Formula; System; Method; Remark; Result
otherwise clean germanium (001)-(2×1) surface; "reaction AsH2* → AsH* + H* (decomposition of an adsorbed fragment; the group's H moves to a surface Ge atom that is bonded to its site, and its As atom bonds to a surface Ge atom that is bonded to its site) at neighbouring atoms of two dimers in one row (Ge-AsH2 and Ge-H), 2.56 nm² slab cell"; transition-state theory on RPBE//r2SCAN+rVV10; r2SCAN+rVV10 missed its lab check on barriers; "log10 of the rate constant of crossing the barrier in s⁻¹ (300 °C) 7.7; log10 of the rate constant of crossing the barrier in s⁻¹ (400 °C) 8.4; log10 of the rate constant of crossing the barrier in s⁻¹ (500 °C) 8.9"
otherwise H-terminated Si(001)-(2×1) with rebonded SB steps; reaction SbH3(g) → SbH2* + H* (dissociative adsorption) at the two atoms of the upper terrace's last dimer (bare Si and bare Si), 4.73 nm² slab cell; transition-state theory on rev-vdW-DF2//r2SCAN+rVV10; "r2SCAN+rVV10 missed its lab check on barriers; a barrierless path may exist; a lower path may exist"; "log10 of the rate constant of crossing the barrier in s⁻¹ (from the adsorbed state, 800 °C) 12.2; log10 of the rate constant of crossing the barrier in s⁻¹ (from the adsorbed state, 1000 °C) 12.2"
α-cristobalite SiO2(101) with 4.9 single silanols per nm²; "reaction Mg-O-H* + GaMe3 → Mg-O-GaMe2* + CH4 (next cycle's ligand exchange; following O-H* + MgCp2 → O-Mg(C5H5)* + CpH and then O-Mg(C5H5)* + H2O → O-Mg(OH)* + CpH; the grafted Mg is bonded to two O and one OH of the surface), 1.63 nm² cell"; transition-state theory on RPBE//r2SCAN+rVV10; "r2SCAN+rVV10 missed its lab check on barriers; a higher saddle may lie on the way; the starting surface has a lower form"; log10 of the rate constant of crossing the barrier in s⁻¹ (from the adsorbed state, 400 °C) 3.3